| Compound | Case | Functional | Result |
|---|---|---|---|
| first intermediate in the aqueous cleavage of the Si-H bond of SiH(SiH3)(OH)-H (a cluster model of silicon) by OH⁻ | 3 further explicit waters, etchant at 1 mol/L, associative path; at this point: adduct | B3LYP-D4/C-PCM | Si-H distance (bond to the leaving group) 1.489 Å |
| second transition state in the aqueous oxidation of the Si-H bond of Si(SiH3)3-H (a cluster model of silicon) by H2O2 | 1 further explicit water, etchant at 1 mol/L, multistep oxidation; at this point: H-O forms, Si-H breaks and O-O breaks | B3LYP-D4/C-PCM | Si-H distance (bond to the leaving group) 1.536 Å; magnitude of the imaginary frequency 473 cm-1 |
| second transition state in the aqueous cleavage of the Si-H bond of SiH2(GeH3)-H (a cluster model of SiGe) by OH⁻ with N(CH3)4⁺ | 3 further explicit waters, etchant at 1 mol/L, its parts already together, associative path; at this point: Si-H breaks | B3LYP-D4/C-PCM | Si-H distance (bond to the leaving group) 2.484 Å; magnitude of the imaginary frequency 128 cm-1 |
| second transition state in the aqueous cleavage of the Si-H bond of SiH2(OH)-H by OH⁻ | 3 further explicit waters, etchant at 1 mol/L, associative path; at this point: Si-H breaks | B3LYP-D4/C-PCM | Si-H distance (bond to the leaving group) 2.305 Å; magnitude of the imaginary frequency 319 cm-1 |